r2SCAN meta-GGA predicts that a Ga atom (bonded to 4 O; 3.24 Å from the defect) at an O vacancy (charge 0; the missing O was bonded to 2 Ga and 1 Zn; nearest metals Ga at 1.7 Å, Ga at 1.7 Å, Zn at 2.8 Å, Ga at 3.2 Å and Ga at 3.3 Å) in amorphous mixed oxide of indium, gallium and zinc in the atomic proportions 1:3:2 (remark: not checked against measurements; a learned potential made the glass; with the core hole its sign may differ) has a Ga 1s BE shift (initial state only) vs. mean Ga BE of the defect-free film of -0.17 eV and an initial-state ΔBE(Ga 1s) vs. the same atom without the defect of -0.12 eV. r2SCAN meta-GGA gives an O atom (bonded to 2 In and 2 Zn; 2.89 Å from the defect) at an O vacancy holding two H (charge 0; as two H on metals; the missing O was bonded to 3 In and 1 Zn; nearest metals In at 1.7 Å, Zn at 2.3 Å, In at 2.4 Å, In at 2.7 Å and In at 3.6 Å) in amorphous indium-zinc oxide (1:3 In:Zn) (remark: such values missed their lab check; a learned potential made the glass) a nuclear quadrupole coupling constant C_Q of ¹⁷O of 2.70 MHz and a quadrupole asymmetry parameter η of 0.21. r2SCAN meta-GGA gives Li in solid solution in RuSi [Pm3̄m] (Δμi ≤ 0 and vacancy E_f ≥ 0 as the only bounds on the rich limits, no limits from other compounds) (remark: this method missed its lab check; may not be converged with the cell's size; this route is in doubt) an equilibrium activation energy Q for diffusion via Si vacancies in the Ru-rich limit, measured from its lowest-energy site of 2.72 eV and an equilibrium activation energy for diffusion by the Si vacancy mechanism, relative to its most stable site (Si-rich limit) of 2.99 eV. PBEsol on HSE06 geometries predicts that a pair made of tungsten replacing hafnium and aluminum replacing hafnium in ordered Hf₀.₅Zr₀.₅O₂ [Pc] (polar orthorhombic phase, Hf and Zr in alternate (001) planes, charge 0, spin 1/2, about C1 symmetry, nucleus: W with 7 O at 1.89 to 2.29 Å, part of the defect and with the most spin) (remark: transition-metal guests' couplings missed their lab check; much of the isotropic part may be the PAW potential's error; the PAW potential made test molecules' isotropic parts too large; the orbital term is left out, and may be large; the isotropic part lacks core polarization) has an isotropic hyperfine parameter a for ¹⁸³W of -112 MHz. G0W0@ωB97X-D3(BJ)//ωB97X-D3(BJ) gives gaseous SiCl3(dmp) (name: trichloro(3-dimethylaminopropyl)silane) (remark: not checked against measurements) a binding energy of occupied level 19 counted down from the HOMO, degenerate levels counted once of 20.8 eV, a binding energy of occupied level 20 counted down from the HOMO, degenerate levels counted once of 22.9 eV, a binding energy of occupied level 21 counted down from the HOMO, degenerate levels counted once of 24.9 eV, a binding energy of occupied level 22 counted down from the HOMO, degenerate levels counted once of 25.1 eV, a binding energy of occupied level 23 counted down from the HOMO, degenerate levels counted once of 26.0 eV and a binding energy of occupied level 24 counted down from the HOMO, degenerate levels counted once of 28.8 eV. r2SCAN meta-GGA gives interfacial Mn in the Mo(110)/N-TiN(111) coincidence interface (N-terminated TiN) (most energetically favourable site, 1 impurity atom per 0.98 nm², cell matching 14:13, misorientation 0.8°, strain on TiN 0.2%/-2.7%) (remark: an idealized interface, with no sites tried inside the TiN) a nearest N neighbor distance of the Mn solute of 2.09 angstrom, a nearest Mo neighbor distance of the Mn solute of 2.66 angstrom, a Bader charge on the Mn solute atom of 0.80 e, a Hirshfeld-projected local moment on the Mn impurity atom of 3.50 μ_B and a Mn solute Voronoi volume of 13.4 Å3. r2SCAN meta-GGA predicts that an O atom (bonded to 2 In and 1 Zn; 1.77 Å from the defect) at interstitial H (charge -1; as a hydroxyl; nearest metals In at 2.6 Å, In at 2.8 Å, In at 2.8 Å, In at 2.8 Å and In at 3.2 Å) in amorphous indium-zinc oxide (2:1 In:Zn) (remark: such values missed their lab check; a learned potential made the glass; it may ionize in a larger cell; metals trap two of the electrons, and in HSE06 such forms are almost never as stable as charge +1; includes a lasting rearrangement of the glass) has a nuclear quadrupole coupling constant C_Q of ¹⁷O of -3.63 MHz and a quadrupole asymmetry parameter η of 0.77. optB86b-vdW on r2SCAN geometries predicts that dissolved Li in Ru2Al3 [I4/mmm] (rich limits set by the pure elements or spontaneous vacancies, ignoring other compounds) (remark: the same calculation in r2SCAN missed its lab check; this route is in doubt) has an equilibrium activation energy for diffusion by the Ru vacancy mechanism, relative to its most stable site (Ru-rich limit) of 6.24 eV, an equilibrium activation energy Q for diffusion via Al vacancies in the Ru-rich limit, measured from its lowest-energy site of 2.73 eV, an equilibrium activation energy Q for diffusion via Ru vacancies in the Al-rich limit, measured from its lowest-energy site of 3.46 eV and an equilibrium activation energy for diffusion by the Al vacancy mechanism, relative to its most stable site (Al-rich limit) of 5.52 eV. DD-r2SCAN gives a pair made of a silicon vacancy and arsenic replacing silicon in 4H-SiC [P6₃mc] (Si h site and Si k site, spin polarization 2 μB at q=+1, 3 μB at q=0, metastable atomic arrangement at q=+1) (remark: the same atoms are lower as another defect; may be a broken-symmetry spin state; the spin is unsure; such values missed their lab check) a ΔE_rel at q = +1, initial geometry q = 0 of 0.30 eV, a Huang–Rhys S of the final charge state +1 after a vertical transition at the geometry of charge state 0 of 5.3, an energy of the effective phonon mode at charge +1, 1D configuration coordinate for the +1/0 transition of 47 meV, a ΔE_rel at q = 0, initial geometry q = +1 of 0.27 eV, a Huang–Rhys S of the final charge state 0 after a vertical transition at the geometry of charge state +1 of 5.0 and an energy of the effective phonon mode at charge 0, 1D configuration coordinate for the +1/0 transition of 44 meV. r2SCAN+rVV10 predicts that bare ZrN(100) following oxygen adsorption, 4.8 × 10¹⁴ cm⁻² O added (surface area of 0.84 nm² per cell) (remark: a rebuilt layer, which a real surface needn't reach) has an avg. Bader partial charge, added O on 2 Zr of -1.26 e and a mean O-Zr bond length for added O bonded to 2 Zr of 1.956 angstrom. RPBE//rev-vdW-DF2 gives the reaction Ru(acac)2(CO)2* → Ru(acac)(CO)2* + acac* on Ru(0001) precovered with 13.2 Al per nm² (1.59 nm² cell, acac: acetylacetonate) (remark: the surface itself rearranges; the search may have missed a lower arrangement of the layer; it binds differently on the clean surface; the clean surface's value is doubtful) a TS energy shift, covered minus clean surface, gas-referenced of -0.46 eV. optB86b-vdW on r2SCAN geometries predicts that La migration by the vacancy mechanism in Ta [Im-3m] (on Ta's site, paired with a vacancy of Ta) (remark: not checked against measurements) has a migration energy for three-dimensional diffusion of 1.48 eV, a peak energy of the highest impurity–vacancy exchange step, measured from the most strongly bound impurity–vacancy pair of 1.48 eV and an impurity–vacancy binding energy (positive if attractive) of 1.39 eV.